## HfZrW4 (F-43m)
GGA-PBE results
near-Fermi-level density of states (DOS, window half-width ≈ 0.4 eV): 0.470 states/eV per atom

## C15 HfV2 (Fd-3m), W substituting for Hf, 12.5% W
GGA-PBEsol results
near-Fermi-level density of states (DOS, window half-width ≈ 0.4 eV): 1.728 states/eV per atom

## Hf2Ta2VC5 (R3m), N substituting for C (site 4 of 5), 20% N
GGA-PBE results
near-Fermi-level density of states (DOS, window half-width ≈ 0.4 eV): 0.300 states/eV per atom

## ordered Sn0.2Si0.3Ge0.5 (No. 8), antimony-on-tin substitution (site 2 of 2), 1 out of 6
GGA-PBE results
near-Fermi-level density of states (DOS, window half-width ≈ 0.4 eV): 0.160 states/eV per atom

## Pt3PdGe2Si2 (No. 6)
r²SCAN results
near-Fermi-level density of states (DOS, window half-width ≈ 0.4 eV): 0.251 states/eV per atom

## tetragonal dimanganese arsenide, silicon-on-arsenic substitution, 1 out of 8
r²SCAN results
near-Fermi-level density of states (DOS, window half-width ≈ 0.4 eV): 0.596 states/eV per atom
DOS spin polarization near EF: -7.87 %
net magnetic moment of the simulation cell (spin only): 57.43 μ_B
largest local magnetic moment (spin contribution): 3.959 μ_B

## Hf3Si3P8 (No. 44), tantalum-on-hafnium substitution (site 1 of 2), 1 out of 6
LDA results
near-Fermi-level density of states (DOS, window half-width ≈ 0.4 eV): 0.362 states/eV per atom

## Mg16In2Al3Sn3 (C2), close pair
GGA-PBE results
near-Fermi-level density of states (DOS, window half-width ≈ 0.4 eV): 0.420 states/eV per atom
pair interaction energy (negative = attractive): 0.043 eV

## WAs (No. 186)
revPBE results
near-Fermi-level density of states (DOS, window half-width ≈ 0.4 eV): 0.950 states/eV per atom

## Si5CGe4 (No. 119)
GGA-PBEsol results
near-Fermi-level density of states (DOS, window half-width ≈ 0.4 eV): 0.115 states/eV per atom

## Ti4Nb3Al9 (No. 123)
LAK results
near-Fermi-level density of states (DOS, window half-width ≈ 0.4 eV): 0.547 states/eV per atom

## orthorhombic ruthenium diboride
GGA-PBEsol results
near-Fermi-level density of states (DOS, window half-width ≈ 0.4 eV): 0.255 states/eV per atom

## Ti2MoAl (No. 225), neutral titanium vacancy, 32-atom simulation cell
GGA-PBE results
near-Fermi-level density of states (DOS, window half-width ≈ 0.4 eV): 0.758 states/eV per atom

## hafnium mononitride (HfN) (No. 139), neutral hafnium vacancy, +0.75% biaxial strain in the (001) plane, 32-atom supercell
r²SCAN results
near-Fermi-level density of states (DOS, window half-width ≈ 0.4 eV): 0.282 states/eV per atom

## HfTa2C3 (No. 164), neutral tantalum vacancy, 24-atom simulation cell
GGA-PBE results
near-Fermi-level density of states (DOS, window half-width ≈ 0.4 eV): 0.252 states/eV per atom

## L21 VFe2Al, zinc-on-iron substitution, 1 out of 16
r²SCAN results
near-Fermi-level density of states (DOS, window half-width ≈ 0.4 eV): 0.185 states/eV per atom